SOGGA predicts that a (100) film of In2Te (about 9 Å thick, with Tl for the outermost In) has a work function of 3.5 eV. HSE06 gives a (001)-oriented film of SrNi4P2 (about 9 Å thick (on the ordered crystal's own axes)) (remark: doubtful: this k-mesh is coarse for a metal) a work function of 3.6 eV. WC gives the (100) facet of AgGa2AsSe2 (space group I-4m2) (6.0 Å film) (remark: doubtful: it includes the strain energy of another functional's geometry) a surface energy σ of 0.6 J/m^2. MACE-MPA-0 (machine-learned potential) gives ruthenium on the cobalt site (Ru(Co)) in Ti2Co6B (space group Fm-3m) (1 in 24) a substitution energy of 0.2 eV. HSE06 predicts that antimony on the vanadium site (Sb(V)) in MgVO3 (space group Cmcm) (1 in 6) (remark: doubtful: it includes the strain energy of another functional's geometry) has a substitution energy of 6.2 eV. r²SCAN predicts that the neutral boron vacancy (V(B)) in RaB2PbO6 (space group R-3) (30-atom cell, from the pure elements) has a defect formation energy of 10.4 eV. r2SCAN+rVV10 gives the (10-10) facet of CoGa2Al6 (space group P-62m) (17.8 Å film) a work function of 4.4 eV. HSE06 predicts that the neutral oxygen vacancy (V(O)) (next to 2 Al) in LaAlGeO5 (space group C2/c) (32-atom cell) has a maximum change in position of a host atom of 0.041 angstrom.